{"compound": "Hf2Zr2S5Te3", "space_group": "Pm", "method": "SCAN+rVV10", "remark": "doubtful: it includes the strain energy of another functional's geometry", "formation energy [eV atom⁻¹]": -1.48}
{"compound": "RhPtNi2Ge2", "space_group": "P4mm", "method": "MACE-MPA-0 (machine-learned potential)", "formation energy [eV atom⁻¹]": -0.40}
{"compound": "Ni2CuIn2", "space_group": "P-3m1", "method": "DFT-r2SCAN", "formation energy [eV atom⁻¹]": -0.06}
{"compound": "Ag2AuVSe4", "space_group": "P-42m", "method": "SCAN+rVV10", "formation energy [eV atom⁻¹]": -0.30}